First-principles data

Formula; Space group; Functional; Remark; Enthalpy of formation [eV atom⁻¹]
ordered GaP0.5As0.5; Pmc21; BEEF-vdW; -; -0.4
Fe4Co3PtNi2; P4mm; WC; doubtful: it includes the strain energy of another functional's geometry; 0.0
ordered Mg0.5Zn1.5AgF5; Cm; hybrid DFT (HSE06); -; -2.3
CoCuAl; P3m1; PET-OMat-S (machine-learned potential); -; 0.0